Computed values

Q: What does rev-vdW-DF2 give for the reaction Si(CH3)(N(CH3)2)* → SiN(CH3)2* + CH3* on W(110)?
A: The C-Si bond length in the transition state (breaking bond) is 2.49 Å, the modulus of the imaginary harmonic frequency of the transition structure on a rigid slab is 208 cm-1, the net QTAIM charge on the adsorbate in the transition state is -0.57 e and the ZPVE correction to the forward barrier height is -0.06 eV.